Simulation summary

antiperovskite La3SnC
functional: r2SCAN
density: 6.38 g/cm3
E_coh per atom: 5.15 eV atom⁻¹
N(E_F): 0.484 per eV per atom

trigonal Te
functional: r²SCAN+D4
density: 6.08 g/cm3
signed distance to the hull of all other phases (positive above): 0 meV atom⁻¹
experiment: density 6.24 g/cm³ (hexagonal-rhombohedral, metallic)

Ra2SrUO6 (R-3)
functional: r2SCAN
density: 8.05 g/cm3
E_coh per atom: 6.01 eV atom⁻¹

PSBr7 (C2/m)
functional: r²SCAN+D4
density: 2.97 g/cm3
signed distance to the hull of all other phases (positive above): 79 meV atom⁻¹